Calculated properties

1. amorphous Ga-Zn oxide (Ga:Zn = 1:2), Ga atom (neighbours O at 1.89, 1.91, 1.95, 1.98 and 1.99 Å; nearest metal Zn at 2.76 Å; 4.26 Å from the defect) at an O vacancy holding one H (charge 0; as H on metal; the missing O was bonded to 1 Ga and 3 Zn; nearest metals Ga at 2.0 Å, Zn at 2.0 Å, Zn at 2.3 Å, Zn at 2.4 Å and Ga at 3.6 Å): HSE06 on r2SCAN geometries (remark: not checked against measurements; a learned potential made the glass; this method's Ga and In couplings were 30 to 70% too small in two measured radicals; the isotropic part lacks core polarization; this form is never the stable one in HSE06) ⁶⁹Ga isotropic hyperfine coupling constant 31.4 MHz, ⁶⁹Ga principal hyperfine coupling (smallest in magnitude) 29.8 MHz, ⁶⁹Ga hyperfine tensor eigenvalue of second-largest magnitude 30.1 MHz, largest-magnitude principal component of the gallium-69 hyperfine interaction 34.2 MHz
2. gallium zinc oxide (amorphous, 5 Ga per 1 Zn), Ga atom (neighbours O at 1.78, 1.85, 1.86 and 1.88 Å; nearest metal Ga at 3.05 Å; 2.3 Å from the defect) at an O vacancy with two H 3.8 and 4.0 Å away (charge +1; as unbonded H and H on metal; the missing O was bonded to 3 Ga; the metals nearest to the vacant site are Ga at 1.7 Å, Ga at 2.1 Å, Ga at 2.5 Å, Ga at 3.0 Å and Ga at 3.4 Å): r2SCAN (remark: a learned potential made the glass; this method's Ga and In couplings were 30 to 70% too small in two measured radicals; the isotropic part lacks core polarization; this form is never the stable one in HSE06) ⁶⁹Ga isotropic hyperfine coupling constant -111 MHz, ⁶⁹Ga principal hyperfine coupling (smallest in magnitude) -106 MHz, ⁶⁹Ga hyperfine tensor eigenvalue of second-largest magnitude -112 MHz, largest-magnitude principal component of the gallium-69 hyperfine interaction -114 MHz
3. amorphous InGaZnO4 of low density (5.24 g/cm³), Ga atom (neighbours O at 1.84, 1.85 and 1.85 Å; H at 1.67 Å; nearest metal Zn at 2.86 Å; 1.67 Å from the defect) at an O vacancy holding one H (charge 0; as H on metal; the missing O was bonded to 2 Ga and 1 Zn; nearest metals Ga at 2.1 Å, Ga at 2.5 Å, Zn at 2.7 Å, Ga at 3.4 Å and In at 3.4 Å): r2SCAN (remark: not checked against measurements; a learned potential made the glass; this method's Ga and In couplings were 30 to 70% too small in two measured radicals; the isotropic part lacks core polarization; this form is never the stable one in HSE06) ⁶⁹Ga isotropic hyperfine coupling constant 320 MHz, ⁶⁹Ga principal hyperfine coupling (smallest in magnitude) 304 MHz, ⁶⁹Ga hyperfine tensor eigenvalue of second-largest magnitude 305 MHz, largest-magnitude principal component of the gallium-69 hyperfine interaction 350 MHz